{"formula": "Zr5TlC4Sb", "sg": "R3m", "xc": "r²SCAN", "formation energy per atom [eV atom⁻¹]": -0.8}
{"formula": "RbGaS2", "sg": "C2/c, monoclinic", "xc": "r2SCAN+rVV10", "formation energy per atom [eV atom⁻¹]": -1.3}
{"formula": "Bi2SeS2", "sg": "R-3m, rhombohedral", "xc": "HSE06+D3", "formation energy per atom [eV atom⁻¹]": -0.4}
{"formula": "Mo3ReSi8", "sg": "P3221, trigonal", "xc": "r²SCAN", "formation energy per atom [eV atom⁻¹]": -0.3}